First-principles data

- Mo₂SeTe₃ (P-3m1), neutral Se antisite on the Te site (site 1 of 3), 36-atom cell: HSE06 calculated largest spacing between adjacent energy levels near the Fermi level 0.800 eV, calculated occupied-unoccupied gap 0.800 eV
- Hf2Ta3C5 (I4/mmm), (110) surface, 4.5 Å film: MACE-MPA-0 (machine-learned potential) γ_surf 2.00 J/m^2
- L12 Pb₃La: PBEsol average DOS within approximately ±0.4 eV of the Fermi level 0.569 states/eV per atom
- Hg₃SeTe₂ (P3m1), (11-20) facet, 6.8 Å film: PBEsol IP 5.01 eV
- LiH₂OBr (Cmcm), Te-for-Br substitution, 25% Te: HSE06 (remark: doubtful) cell spin magnetic moment 0.035 μ_B, largest atomic spin magnetic moment 0.003 μ_B
- MoWC₂S₂ (Cm), (010) facet, 5.6 Å film: LDA average nearest-neighbour interatomic distance 1.894 Å, slab thickness between the outermost nuclei 5.650 Å, shortest interatomic distance d_min 1.307 Å
- IrNi (P4/mmm): PBE mean atomic volume 12.8 Å³ per atom
- fcc Pd, (111) facet, 9.1 Å film: r2SCAN (remark: doubtful: it includes the strain energy of another functional's geometry) γ_surf 1.49 J/m^2; vs experimental value: Pd (fcc, Fm-3m): mean surface energy = 2.1 J/m²
- Cu₃Mn₂ (C2/m), (100) facet, 11.0 Å film: PBE net spin moment 1.45 μB per atom
- Al₃GaPAs₃ (Cm), (010) facet, 8.0 Å film: SCAN (remark: doubtful: it includes the strain energy of another functional's geometry) γ_surf 0.86 J/m^2
- NbTaK₂O₆ (P4/mmm), neutral K vacancy, 30-atom cell: LDA mean outward displacement of first-shell atoms from the defect site 0.029 Å, displacement d_max of the most displaced host atom 0.061 Å
- ZnRbBr₃ (P6₃/mmc): PET-OMat-S (machine-learned potential) elastic constant C11 25.57 GPa, elastic constant C12 9.57 GPa, elastic constant C13 4.72 GPa, elastic constant C33 37.37 GPa, elastic constant C44 -2.39 GPa, frequency of the highest optical mode at Γ in the computed cell 186.1 cm-1
- Al₄As₃Sb (Pmm2), Bi-for-Sb substitution, 1 in 4: SevenNet-0 (machine-learned potential) substitution energy E_sub 0.69 eV
- NiAs-type CuSn, (10-10) facet, 3.5 Å film: LDA γ_surf 0.91 J/m^2
- InSc₃YN₅ (Cm), neutral Sc vacancy (site 2 of 3), 30-atom cell: PBE (remark: doubtful: the moment doesn't fit the electron count, so bands are partly filled on this k-mesh) cell spin magnetic moment 1.749 μ_B, largest atomic spin magnetic moment 0.300 μ_B
- Pt₂S₃Te (P3m1), neutral Pt self-interstitial, 24-atom cell, from the pure elements: PBE+D3(BJ) E_form 2.19 eV